Computed values

crystal; space group; functional; result
La₂Au₂In; P4/mbm; r2SCAN meta-GGA; "plasma frequency ωp 3.76 eV; Fermi-surface rms average of vF 4.57 ×10⁵ m/s; product of electrical resistivity ρ and carrier mean free path λ 16.9 ×10⁻¹⁶ Ω m²; minimum plasma frequency 3.33 eV; maximum Drude plasma frequency 4.48 eV; product of bulk resistivity and mean free path (ρ0λ) along the optimal axis 12.9 ×10⁻¹⁶ Ω m²"
Na₃AuIn₂; Fd3̄m; r2SCAN meta-GGA; "plasma frequency ωp 2.63 eV; Fermi-surface rms average of vF 4.05 ×10⁵ m/s; product of electrical resistivity ρ and carrier mean free path λ 31.7 ×10⁻¹⁶ Ω m²"
Ac₂Al₃Si; Pmm2; r2SCAN meta-GGA; "plasma frequency ωp 3.18 eV; Fermi-surface rms average of vF 5.21 ×10⁵ m/s; product of electrical resistivity ρ and carrier mean free path λ 26.3 ×10⁻¹⁶ Ω m²; minimum plasma frequency 2.80 eV; maximum Drude plasma frequency 3.63 eV; product of bulk resistivity and mean free path (ρ0λ) along the optimal axis 19.7 ×10⁻¹⁶ Ω m²"
BaRhAl₁₁; C2/m; r2SCAN meta-GGA; "plasma frequency ωp 5.41 eV; Fermi-surface rms average of vF 7.65 ×10⁵ m/s; product of electrical resistivity ρ and carrier mean free path λ 13.9 ×10⁻¹⁶ Ω m²; minimum plasma frequency 4.06 eV; maximum Drude plasma frequency 6.47 eV; product of bulk resistivity and mean free path (ρ0λ) along the optimal axis 10.3 ×10⁻¹⁶ Ω m²"
La₅Sn₃O; I4/mcm; r2SCAN meta-GGA; "plasma frequency ωp 1.40 eV; Fermi-surface rms average of vF 2.30 ×10⁵ m/s; product of electrical resistivity ρ and carrier mean free path λ 64.4 ×10⁻¹⁶ Ω m²; minimum plasma frequency 1.00 eV; maximum Drude plasma frequency 1.56 eV; product of bulk resistivity and mean free path (ρ0λ) along the optimal axis 54.3 ×10⁻¹⁶ Ω m²"
ordered YGa₀.₅Al₁.₅; Pmm2; r2SCAN meta-GGA; "plasma frequency ωp 4.68 eV; Fermi-surface rms average of vF 6.87 ×10⁵ m/s; product of electrical resistivity ρ and carrier mean free path λ 16.2 ×10⁻¹⁶ Ω m²; minimum plasma frequency 4.04 eV; maximum Drude plasma frequency 5.65 eV; product of bulk resistivity and mean free path (ρ0λ) along the optimal axis 11.7 ×10⁻¹⁶ Ω m²"
YNiSiN; P4/nmm; r2SCAN meta-GGA; "plasma frequency ωp 3.62 eV; Fermi-surface rms average of vF 4.05 ×10⁵ m/s; product of electrical resistivity ρ and carrier mean free path λ 16.6 ×10⁻¹⁶ Ω m²; minimum plasma frequency 2.94 eV; maximum Drude plasma frequency 3.92 eV; product of bulk resistivity and mean free path (ρ0λ) along the optimal axis 14.3 ×10⁻¹⁶ Ω m²"
MgPdZn₁₁; C2/m; r2SCAN meta-GGA; "plasma frequency ωp 6.20 eV; Fermi-surface rms average of vF 8.80 ×10⁵ m/s; product of electrical resistivity ρ and carrier mean free path λ 12.2 ×10⁻¹⁶ Ω m²; minimum plasma frequency 5.56 eV; maximum Drude plasma frequency 6.59 eV; product of bulk resistivity and mean free path (ρ0λ) along the optimal axis 11.0 ×10⁻¹⁶ Ω m²"